crystal & space group & case & method & shortest B-C distance [Å] & distance of B from the nearest ideal Hf site [Å] & length of B's hop [Å] \\
\hline
hafnium(IV) carbide (HfC) & Fm$\bar{3}$m, cubic & diffusion of interstitial B, at the highest-energy saddle point for 3D diffusion, B coordinated by 2 C & DFT-r2SCAN & 1.48 & 1.64 & 2.03 \\